DFT results

We ran DFT (r2SCAN) on Ba3MgSi2O8 in P-3, trigonal and found that its vibrational free energy at 50 K is 70 meV per atom, its vibrational free energy at 100 K is 67 meV per atom, its vibrational free energy at 200 K is 56 meV per atom, its vibrational free energy at 298 K is 36 meV per atom, its vibrational free energy at 600 K is -57 meV per atom and its vibrational free energy at 1000 K is -236 meV per atom.
When BiAlSe in P21/m, monoclinic is calculated with r2SCAN+rVV10, the vibrational free energy at 50 K is 29 meV per atom, the vibrational free energy at 100 K is 22 meV per atom, the vibrational free energy at 200 K is -3 meV per atom, the vibrational free energy at 298 K is -39 meV per atom, the vibrational free energy at 600 K is -191 meV per atom and the vibrational free energy at 1000 K is -452 meV per atom.
We ran DFT (r2SCAN) on Ho2Si2O7 in Pnma, orthorhombic and found that its vibrational free energy at 50 K is 83 meV per atom, its vibrational free energy at 100 K is 82 meV per atom, its vibrational free energy at 200 K is 73 meV per atom, its vibrational free energy at 298 K is 59 meV per atom, its vibrational free energy at 600 K is -20 meV per atom and its vibrational free energy at 1000 K is -176 meV per atom.
We ran r2SCAN+rVV10 on Al4SbAs3 in P-43m, cubic and found that its vibrational free energy at 50 K is 42 meV per atom, its vibrational free energy at 100 K is 39 meV per atom, its vibrational free energy at 200 K is 24 meV per atom, its vibrational free energy at 298 K is 0.0 meV per atom, its vibrational free energy at 600 K is -117 meV per atom and its vibrational free energy at 1000 K is -329 meV per atom.
We ran DFT (r2SCAN) on In4Sb2S9 in P-3c1, trigonal and found that its vibrational free energy at 50 K is 30 meV per atom, its vibrational free energy at 100 K is 26 meV per atom, its vibrational free energy at 200 K is 5 meV per atom, its vibrational free energy at 298 K is -26 meV per atom, its vibrational free energy at 600 K is -166 meV per atom and its vibrational free energy at 1000 K is -410 meV per atom.
When TlSmTe2 in R-3m, rhombohedral is calculated with r2SCAN+rVV10, the vibrational free energy at 50 K is 13 meV per atom, the vibrational free energy at 100 K is 3 meV per atom, the vibrational free energy at 200 K is -32 meV per atom, the vibrational free energy at 298 K is -80 meV per atom, the vibrational free energy at 600 K is -270 meV per atom and the vibrational free energy at 1000 K is -582 meV per atom.
We ran r2SCAN+U on Nd2CoPtO6 in P21/c, monoclinic and found that its vibrational free energy at 50 K is 59 meV per atom, its vibrational free energy at 100 K is 57 meV per atom, its vibrational free energy at 200 K is 47 meV per atom, its vibrational free energy at 298 K is 28 meV per atom, its vibrational free energy at 600 K is -66 meV per atom and its vibrational free energy at 1000 K is -246 meV per atom.
We ran r2SCAN+rVV10 on tantalum oxytribromide in C2/m, monoclinic and found that its vibrational free energy at 50 K is 34 meV per atom, its vibrational free energy at 100 K is 28 meV per atom, its vibrational free energy at 200 K is 5 meV per atom, its vibrational free energy at 298 K is -29 meV per atom, its vibrational free energy at 600 K is -174 meV per atom and its vibrational free energy at 1000 K is -424 meV per atom.
When DyCuCd in P-62m, hexagonal is calculated with DFT (r2SCAN), the vibrational free energy at 50 K is 19 meV per atom, the vibrational free energy at 100 K is 12 meV per atom, the vibrational free energy at 200 K is -16 meV per atom, the vibrational free energy at 298 K is -55 meV per atom, the vibrational free energy at 600 K is -221 meV per atom and the vibrational free energy at 1000 K is -501 meV per atom.
We ran DFT (r2SCAN) on Tb2O(SeO3)2 in P42/ncm, tetragonal and found that its vibrational free energy at 50 K is 64 meV per atom, its vibrational free energy at 100 K is 63 meV per atom, its vibrational free energy at 200 K is 52 meV per atom, its vibrational free energy at 298 K is 34 meV per atom, its vibrational free energy at 600 K is -59 meV per atom and its vibrational free energy at 1000 K is -237 meV per atom.
We ran DFT (r2SCAN) on β-barium metaphosphate and found that its vibrational free energy at 50 K is 92 meV per atom, its vibrational free energy at 100 K is 90 meV per atom, its vibrational free energy at 200 K is 80 meV per atom, its vibrational free energy at 298 K is 64 meV per atom, its vibrational free energy at 600 K is -17 meV per atom and its vibrational free energy at 1000 K is -176 meV per atom.
We ran DFT (r2SCAN) on cubic cadmium fluoride and found that its vibrational free energy at 50 K is 42 meV per atom, its vibrational free energy at 100 K is 39 meV per atom, its vibrational free energy at 200 K is 25 meV per atom, its vibrational free energy at 298 K is 1 meV per atom, its vibrational free energy at 600 K is -113 meV per atom and its vibrational free energy at 1000 K is -323 meV per atom.